At the r²SCAN level, Li2KBO3 (space group Pnma) shows an electric field gradient Vzz at K of -1.68 ×10²¹ V/m², an asymmetry parameter η of the K EFG tensor of 0.00, a size of the K NMR quadrupolar coupling CQ of 2.44 MHz, a highest-frequency K NQR line of 1.22 MHz, an electric field gradient Vzz at Li of 0.23 ×10²¹ V/m² and an asymmetry parameter η of the Li EFG tensor of 0.96.